Computed values

* rutile tin dioxide (space group P42/mnm), Zn substituting for Sn next to F substituting for O, charge 0, spin 1/2, about Cs symmetry, nucleus: Sn with 6 O at 2.03 to 2.09 Å, 4.8 Å from the atom with the most spin, mean of 2 alike: HSE06 hybrid DFT (remark: the isotropic part lacks core polarization) tin-119 hyperfine tensor eigenvalue with the smallest absolute value 11.1 MHz, principal ¹¹⁹Sn hyperfine coupling constant of intermediate magnitude 14.1 MHz, largest-magnitude principal value of the ¹¹⁹Sn hyperfine tensor 14.2 MHz